Calculated properties

PBE gives A-type NiSi2/Si (Pt first, doping 3 × 10²⁰ cm⁻³) an electron barrier height of 0.399 eV, an interfacial work of separation of 1.86 J m-2, a Fermi level depth in the slab's bands of 0.00 eV and a log₁₀ ρ_c (p-type) of -8.99 Ω cm².
LDA gives the (110) InP substrate covered with 3 atomic planes of MgS followed by Ti an electron barrier height of 0.637 eV and an interfacial work of separation of 1.41 J m-2.
PBE gives the Ir–AlP–Si(110) junction with 2 atomic planes of AlP an electron barrier height of 0.881 eV, an interfacial work of separation of 1.88 J m-2 and an interface slope parameter S of 0.065.
r2SCAN gives the (110) GaP substrate covered with 3 atomic planes of AlP followed by Rh an electron barrier height of 1.62 eV.
PBE gives Ir on P on 3-plane ZnS on Si(110) an electron barrier height of 1.24 eV, a log10 of the gap-state density at midgap of 12.67 per eV and cm² and an interfacial work of separation of 0.409 J m-2.
r2SCAN gives the (110) GaAs substrate covered with 3 atomic planes of MgS followed by Ti an electron barrier height of 0.988 eV.
PBE predicts that the (110) GaP substrate covered with 3 atomic planes of MgS followed by Ca has an electron barrier height of 1.49 eV, a log10 of the gap-state density at midgap of 12.31 per eV and cm² and an interfacial work of separation of 1.34 J m-2.
LDA gives the junction between platinum and the (110) face of GaP an electron barrier height of 1.55 eV, a log10 of the gap-state density at midgap of 14.79 per eV and cm² and an interfacial work of separation of 5.70 J m-2. In experiments on Pt on GaP, the Schottky barrier for electrons is 1.45 eV (300 K, n-type, chemically etched surface, photoresponse).
r2SCAN gives the (110) GaP substrate covered with 3 atomic planes of ZnS followed by Ti an electron barrier height of 1.35 eV.
LDA predicts that the (110) GaAs substrate covered with 3 atomic planes of AlP followed by Pt has an electron barrier height of 1.22 eV, a log10 of the gap-state density at midgap of 13.05 per eV and cm² and an interfacial work of separation of 2.23 J m-2.
LDA gives the (110) GaP substrate covered with 3 atomic planes of AlP followed by Ir an electron barrier height of 1.69 eV, a log10 of the gap-state density at midgap of 12.96 per eV and cm² and an interfacial work of separation of 2.42 J m-2.
LDA gives Ti on 3-plane ZnSe on Si(110) an electron barrier height of 0.835 eV and an interfacial work of separation of 1.26 J m-2.
LDA gives Sc3Si5 on Si, 1/3 Al in plane 1, doped to 3 × 10²⁰ cm⁻³ an electron barrier height of 0.225 eV, an interfacial work of separation of 2.92 J m-2, a Fermi level depth in the slab's bands of 0.00 eV and a log₁₀ ρ_c (p-type) of -8.90 Ω cm².
r2SCAN predicts that Y3Si5/Si (1/3 Sn in plane 1, doping 2.5 × 10²⁰ cm⁻³) has an electron barrier height of 0.0792 eV, a Fermi level depth in the slab's bands of 0.00 eV and a log₁₀ ρ_c (p-type) of -8.03 Ω cm².
LDA gives the (110) InP substrate covered with 3 atomic planes of ZnSe followed by La an electron barrier height of 0.559 eV and an interfacial work of separation of 1.06 J m-2.